Simulation summary

dysprosium titanium germanide (DyTiGe) [P4/nmm] by r²SCAN (remark: metallic, and in good metals electrons carry most of the heat) -> bulk-to-shear modulus ratio 1.56, longitudinal sound velocity 4.80 km s⁻¹, transverse sound velocity 2.82 km s⁻¹, mean sound velocity vm 3.13 km s⁻¹, T_Debye 338 K, minimum lattice thermal conductivity κ_min 0.77 W/m-K
1M-C6CoK3N6 by r²SCAN -> bulk-to-shear modulus ratio 3.24, longitudinal sound velocity 3.77 km s⁻¹, transverse sound velocity 1.76 km s⁻¹, mean sound velocity vm 1.99 km s⁻¹, T_Debye 226 K, minimum lattice thermal conductivity κ_min 0.59 W/m-K
strontium nickel sulfide (SrNi2S3) [P41212] by r²SCAN -> bulk-to-shear modulus ratio 5.49, longitudinal sound velocity 4.23 km s⁻¹, transverse sound velocity 1.62 km s⁻¹, mean sound velocity vm 1.84 km s⁻¹, T_Debye 201 K, minimum lattice thermal conductivity κ_min 0.56 W/m-K
C9H16O4 [P-1] by r2SCAN+rVV10 -> bulk-to-shear modulus ratio 2.32, longitudinal sound velocity 4.14 km s⁻¹, transverse sound velocity 2.17 km s⁻¹, mean sound velocity vm 2.42 km s⁻¹, T_Debye 363 K, minimum lattice thermal conductivity κ_min 1.2 W/m-K
spinel tin nitride by r²SCAN -> bulk-to-shear modulus ratio 1.75, longitudinal sound velocity 6.67 km s⁻¹, transverse sound velocity 3.80 km s⁻¹, mean sound velocity vm 4.23 km s⁻¹, T_Debye 533 K, minimum lattice thermal conductivity κ_min 1.4 W/m-K
Au2CaO16S4 [C2/m] by r²SCAN -> bulk-to-shear modulus ratio 1.57, longitudinal sound velocity 3.60 km s⁻¹, transverse sound velocity 2.11 km s⁻¹, mean sound velocity vm 2.34 km s⁻¹, T_Debye 287 K, minimum lattice thermal conductivity κ_min 0.74 W/m-K
Sr3CaMg4 [P4/mmm] by r²SCAN (remark: metallic, and in good metals electrons carry most of the heat) -> bulk-to-shear modulus ratio 1.63, longitudinal sound velocity 4.13 km s⁻¹, transverse sound velocity 2.40 km s⁻¹, mean sound velocity vm 2.66 km s⁻¹, T_Debye 241 K, minimum lattice thermal conductivity κ_min 0.46 W/m-K
barium zinc aluminum silicide (BaZn2AlSi) [Imm2] by r²SCAN (remark: metallic, and in good metals electrons carry most of the heat) -> bulk-to-shear modulus ratio 1.37, longitudinal sound velocity 4.82 km s⁻¹, transverse sound velocity 2.93 km s⁻¹, mean sound velocity vm 3.24 km s⁻¹, T_Debye 348 K, minimum lattice thermal conductivity κ_min 0.77 W/m-K